Calculated properties

With transition-state theory on rev-vdW-DF2//r²SCAN+rVV10, we obtain for the reaction HfI4 → HfI3* + I* on pristine W(110) (cell footprint 1.13 nm², gas pressure set to 10 Pa) (remark: this method missed its lab check on sticking probabilities; other bonds change too) a log10 of the backward rate constant (s⁻¹) at 250 °C of 10.0.
Calculations on the reaction PC4H11O3* + PC4H10O3* → P2C8H19O5* + H2O* at a full inhibitor layer of butylphosphonic acid (bound by BuPO3H2 → PC4H10O3* + ½ H2; 5.7 per nm²) on pristine Ru(0001) (lateral cell area: 1.57 nm²) with transition-state theory on r²SCAN+rVV10 (remark: this method missed its lab check on layers' densities and losses; a lower path may exist; other bonds change too; the products may lie far above their lowest places) yield a log10 of the backward rate constant (s⁻¹) at 250 °C of 7.3.
Calculations on the reaction O-H* + Ru(PhEt)(Et-chd) → O-Ru(PhEt)(Et-chd·H)* (Ru(PhEt)(Et-chd) = (1-ethyl-1,4-cyclohexadiene)(ethylbenzene)ruthenium) at a full inhibitor layer of (dimethylamino)trimethylsilane (bound by SiMe3(NMe2) + H* → SiC3H9* + C2H7N; 2.8 per nm²) on a-SiO<sub>2</sub> with an OH site density of 4.1 sites/nm² (cell footprint 1.45 nm², gas pressure set to 10 Pa) with transition-state theory on rev-vdW-DF2//r²SCAN+rVV10 (remark: not checked against measurements; a higher saddle may lie on the way; a spectator ligand has slipped on or left its metal; an unconfirmed saddle; one patch of a glass that a learned potential made; the slab has a lower form; with estimated vibrations) yield a log10 of the backward rate constant (s⁻¹) at 250 °C of 6.3.
Calculations on the reaction Ru(EtCp)2 → C14H17Ru* + H* (by C-H scission, on the surface's metal atoms; Ru(EtCp)2 = bis(ethylcyclopentadienyl)ruthenium) at a full inhibitor layer of acetylacetone (enol) (bound by Hacac → C5H7O2* + ½ H2; 3.4 per nm²), less one molecule per cell, on pristine (100) surface of TiN (cell footprint 1.78 nm², gas pressure set to 10 Pa) with transition-state theory on r²SCAN+rVV10 (remark: not checked against measurements; a product has no bond to the surface, and might desorb; its electronic state is in doubt; with estimated vibrations) yield a log10 of the backward rate constant (s⁻¹) at 250 °C of 9.5.
Calculations on the reaction [C6H5N]H* + Hf(NEtMe)4 → [C6H5N]Hf(NEtMe)3* + HNEtMe (Hf(NEtMe)4 = tetrakis(ethylmethylamido)hafnium) at a full inhibitor layer of aniline (bound by aniline + OH* → C6H6N* + H2O; 4.2 per nm²), less one molecule per cell, on amorphous HfO2 with 6.7 OH per nm² (1.19 nm² cell, gas at 10 Pa) with transition-state theory on ωB97M-V//r²SCAN+rVV10 (remark: not checked against measurements; one patch of a glass that a learned potential made; with estimated vibrations) yield a log10 of the backward rate constant (s⁻¹) at 250 °C of 8.6, an E<sub>A</sub> (Arrhenius) for volatile product desorption at 250 °C of 0.26 eV, a log10 k<sub>des</sub> (k<sub>des</sub> in s⁻¹) for the gaseous product at 250 °C of 10.4 and a log10 of the probability of reaction per gas-surface collision at 250 °C of -8.4.
With transition-state theory on HSE06-D3(BJ)//r²SCAN+rVV10, we obtain for the reaction O-H* + HfCl4 → O-HfCl3* + HCl on a-Al<sub>2</sub>O<sub>3</sub> with an OH site density of 7.2 sites/nm² (cell footprint 1.11 nm², gas pressure set to 10 Pa) (remark: r2SCAN+rVV10 missed its lab check on sticking probabilities; one patch of a glass that a learned potential made; other bonds change too; the saddle may be that of another motion; the slab has a lower form) a log10 of the backward rate constant (s⁻¹) at 250 °C of 12.5 and a log10 of the probability of reaction per gas-surface collision at 250 °C of 0.0.
With transition-state theory on HSE06-D3(BJ)//r²SCAN+rVV10, we obtain for the reaction N-H* + Mo(NMe2)4 → N-Mo(NMe2)3* + HNMe2 (Mo(NMe2)4 = tetrakis(dimethylamido)molybdenum) at a full inhibitor layer of acetic acid (bound by AcOH + NH2* → C2H3O2* + NH3; 4.3 per nm²) on amorphous Si<sub>3</sub>N<sub>4</sub> film surface with NH<sub>2</sub> and NH site densities of 4.3 and 4.3 nm⁻², respectively (cell footprint 1.16 nm², gas pressure set to 10 Pa) (remark: not checked against measurements; its edge-sharing tetrahedra may be unusually reactive; its electronic state is in doubt; one patch of a glass that a learned potential made; the slab has a lower form; with estimated vibrations) a log10 of the backward rate constant (s⁻¹) at 250 °C of 8.8.
With transition-state theory on rev-vdW-DF2//r²SCAN+rVV10, we obtain for the reaction Mo(NMe2)4 → C8H23MoN4* + H* (by C-H scission; Mo(NMe2)4 = tetrakis(dimethylamido)molybdenum) at a full inhibitor layer of acetic acid (bound by AcOH → C2H3O* + O* + ½ H2; 3.9 per nm²) on pristine Mo(110) (cell footprint 1.54 nm², gas pressure set to 10 Pa) (remark: not checked against measurements; a product has no bond to the surface, and might desorb; an unconfirmed saddle; with estimated vibrations) a log10 of the backward rate constant (s⁻¹) at 250 °C of 5.9.